the negatively charged NV center with three back tin atoms in cubic SiC strained by (−0.3%, −0.3%, −2%) was studied in r²SCAN hyperfine tensor, where its dipolar coupling b of ¹³C at C1 equals 22.7 MHz.